Calculated properties

| formula | space group | case | functional | result |
|---|---|---|---|---|
| ZnIn2Se4 | Aem2 | +1.2% biaxial strain in the (001) plane | DFT (PBEsol) | maximum first-shell Se–neighbour separation r_max 2.654 Å; out-of-plane strain normal to (001) -1.250 % |
| PdPtSe4 | No. 14 | uniaxial strain ε = +1.6% along [001] | DFT (PBEsol) | maximum first-shell Se–neighbour separation r_max 2.458 Å; mean lateral strain ε_lat -1.753 % |
| ordered Hf0.75Zr0.25Se2 | No. 10 | (100) biaxial strain, ε = -0.75% | PBE+D3(BJ) | maximum first-shell Se–neighbour separation r_max 2.678 Å; out-of-plane strain normal to (100) 0.284 % |
| ordered Al0.5Ga0.5VSe4 | No. 5 | (001) biaxial strain, ε = +1.5% | DFT (PBEsol) | maximum first-shell Se–neighbour separation r_max 2.430 Å; out-of-plane strain normal to (001) -0.933 % |
| Ge3SeTe2 | C2/m | at 1 GPa | r2SCAN meta-GGA | maximum first-shell Se–neighbour separation r_max 2.858 Å; ΔV/V_0 -1.750 % |
| ordered W0.75Mo0.25Se2 | No. 25 | under 6 GPa | PBE+D3(BJ) | maximum first-shell Se–neighbour separation r_max 2.516 Å; ΔV/V_0 -7.949 % |
| Cs2CuNbSe4 | No. 70 | - | DFT (PBEsol) | maximum first-shell Se–neighbour separation r_max 2.424 Å |
| Tl2BiSbSe4 | C2/m | +2% biaxial strain in the (010) plane | DFT (PBEsol) | maximum first-shell Se–neighbour separation r_max 3.279 Å; out-of-plane strain normal to (010) -1.340 % |
| Bi3SbSeTe5 | No. 8 | (100) biaxial strain, ε = +2% | PBE+D3(BJ) | maximum first-shell Se–neighbour separation r_max 2.927 Å; out-of-plane strain normal to (100) -2.221 % |
| CGeSe4 | No. 12 | under 1.5 GPa | DFT (PBEsol) | maximum first-shell Se–neighbour separation r_max 2.598 Å; ΔV/V_0 -10.17 % |
| In6Se7 | No. 11 | under 2 GPa | DFT (PBEsol) | maximum first-shell Se–neighbour separation r_max 3.043 Å; ΔV/V_0 -4.194 % |
| AuCsSe | No. 63 | (001) biaxial strain, ε = +1.5% | DFT (PBEsol) | maximum first-shell Se–neighbour separation r_max 2.423 Å; out-of-plane strain normal to (001) -1.079 % |
| SnGe3SSe3 | Pmm2 | at 2 GPa | DFT (PBEsol) | maximum first-shell Se–neighbour separation r_max 3.006 Å; ΔV/V_0 -3.585 % |
| SnGe7Se8 | Cm | +1.6% biaxial strain in the (001) plane | r²SCAN+rVV10 | maximum first-shell Se–neighbour separation r_max 2.768 Å; out-of-plane strain normal to (001) -0.754 % |
| CuHfNaSe3 | No. 62 | uniaxial strain ε = +2.4% along [001] | DFT (PBEsol) | maximum first-shell Se–neighbour separation r_max 2.977 Å; mean lateral strain ε_lat -0.648 % |
| HgSeSnTe | No. 25 | - | r2SCAN meta-GGA | maximum first-shell Se–neighbour separation r_max 2.885 Å |
| Cu2WS2Se2 | Fmm2 | - | PBE+D3(BJ) | maximum first-shell Se–neighbour separation r_max 2.433 Å |
| Cd5HgSe6 | No. 8 | uniaxial strain ε = +2.4% along [100] | DFT (PBEsol) | maximum first-shell Se–neighbour separation r_max 2.670 Å; mean lateral strain ε_lat -0.878 % |
| ordered Pb2SnS2Te0.5Se0.5 | No. 38 | (001) biaxial strain, ε = +0.5% | DFT (PBE) | maximum first-shell Se–neighbour separation r_max 3.115 Å; out-of-plane strain normal to (001) -0.641 % |
| Sb4SeTe5 | P1 | - | r²SCAN+D3(BJ) | maximum first-shell Se–neighbour separation r_max 2.854 Å |
| AlGaIn4S3Se3 | No. 8 | under 1.5 GPa | PBE+D3(BJ) | maximum first-shell Se–neighbour separation r_max 2.685 Å; ΔV/V_0 -5.987 % |
| ordered GeS0.2Se0.2Te0.6 | No. 8 | uniaxial strain ε = +2% along [010] | DFT (PBE) | maximum first-shell Se–neighbour separation r_max 2.718 Å; mean lateral strain ε_lat -0.623 % |
| GeN4OSeSi3 | No. 1 | (100) biaxial strain, ε = -0.75% | r2SCAN meta-GGA | maximum first-shell Se–neighbour separation r_max 2.271 Å; out-of-plane strain normal to (100) 0.285 % |
| ordered PdSe1.5S0.5 | No. 4 | (001) biaxial strain, ε = -0.75% | rev-vdW-DF2 | maximum first-shell Se–neighbour separation r_max 2.486 Å; out-of-plane strain normal to (001) 1.781 % |
| LuNbSe6 | Pm | at 2 GPa | PBE+D3(BJ) | maximum first-shell Se–neighbour separation r_max 2.846 Å; ΔV/V_0 -3.969 % |
| ordered InSe0.75S0.25 | No. 8 | (100) biaxial strain, ε = +3% | PBE+D3(BJ) | maximum first-shell Se–neighbour separation r_max 2.697 Å; out-of-plane strain normal to (100) -2.580 % |
| ordered WS0.5Se1.5 | No. 12 | (100) biaxial strain, ε = +1% | r²SCAN+D3(BJ) | maximum first-shell Se–neighbour separation r_max 2.546 Å; out-of-plane strain normal to (100) -0.389 % |
| Zn5SSe3Te | Imm2 | -1.5% biaxial strain in the (001) plane | DFT (PBEsol) | maximum first-shell Se–neighbour separation r_max 2.438 Å; out-of-plane strain normal to (001) 1.771 % |
| SSeSn | No. 12 | uniaxial strain ε = -2.25% along [010] | PBE+D3(BJ) | maximum first-shell Se–neighbour separation r_max 2.725 Å; mean lateral strain ε_lat 0.699 % |
| ordered WS0.75Se1.25 | No. 8 | (100) biaxial strain, ε = +0.75% | PBE+D3(BJ) | maximum first-shell Se–neighbour separation r_max 2.541 Å; out-of-plane strain normal to (100) -0.270 % |
| zinc gallium selenide | No. 40 | (001) biaxial strain, ε = -0.5% | DFT (PBEsol) | maximum first-shell Se–neighbour separation r_max 2.489 Å; out-of-plane strain normal to (001) 0.485 % |
| Mo3S7SeV | No. 8 | under 6 GPa | PBE+D3(BJ) | maximum first-shell Se–neighbour separation r_max 2.485 Å; ΔV/V_0 -8.118 % |